First-principles data

GGA-PBEsol predicts that BaSrF2Cl2 (space group Imma) (+1% uniaxial strain along [010]) has a theoretical lowest direct bandgap of 5.536 eV.